Formula	Symmetry	Case	Functional	Remark	Result
ZnSiPAs	I212121	Ge substituting for P, 1 in 8	PBEsol	-	energy of substitution 1.47 eV
La2Pd6In	P-3m1	-	HSE06	doubtful	density of states within about 0.2 eV of the Fermi energy 0.281 states/eV per atom
UB2O6	C2/c	two-dimensional crystal, layer number N = 1	rVV10	-	hole effective mass m_h* harmonically averaged over directions 4.813 m0
Mg2Zn3S4Se	Cm	-	r2SCAN+D3(BJ)-ATM+SOC	-	hole effective mass m_h* harmonically averaged over directions 0.506 m0
CaZrO3	Cmcm	(010) surface, 10.3 Å film	LDA	-	ionization potential 3.56 eV
MgHfCuZn	F-43m	(1 1 0) slab, 6.7 Å thick film	r²SCAN	-	calculated band gap 0.00 eV
Ag3CuIn4Te8	P-4	point defect Zn_In (site 2 of 3), 1 out of 8	r²SCAN	-	unit-cell parameter a 6.372 Å; unit-cell parameter c 12.82 Å; average distance from the impurity site to the 4 nearest atoms 2.661 Å; volumetric strain based on volume per atom -1.789 %
BaIrGe	P4/nmm	point defect Si_Ge, 1 out of 16	HSE06	-	energy of substitution -0.50 eV
Ni2Pd2Au3In2	Cm	-	MACE-MPA-0 (machine-learned potential)	-	compression modulus 125 GPa
Mg3Y3PtAgAl	P-6	-	BEEF-vdW	-	density of states within about 0.4 eV of the Fermi energy 0.705 states/eV per atom
In7P2Sb5	Cm	neutral P vacancy (site 1 of 2), 42-atom cell, from the pure elements	WC	doubtful: it includes the strain energy of another functional's geometry	formation energy 2.05 eV
Ag4Cu	Cmcm	(1 0 0) slab, 5.9 Å thick film	HSEsol	-	E_vac − E_F 4.24 eV